transition-state theory on optB88-vdW//r²SCAN+rVV10 predicts that bis(ethylbenzene)molybdenum adsorbed on clean amorphous HfO₂ (1.19 nm² supercell, gas pressure 10 Pa) (remark: not checked against measurements; crowded by its periodic images; one patch of a glass that a learned potential made) has a log10(equilibrium coverage) of the molecularly adsorbed species at 250 °C, as a fraction of sites and with reactions neglected of -0.4.

r²SCAN+rVV10 predicts that MoCl5 adsorbed on a full inhibitor layer of trichloro(propyl)silane (bound by Si(nPr)Cl3 → SiC3H7Cl2* + Cl*; 1.7 per nm²) on bare (100) face of TiN (1.78 nm² of surface per supercell) (remark: not checked against measurements) has a non-dissociative adsorption energy (negative if bound) of -3.35 eV.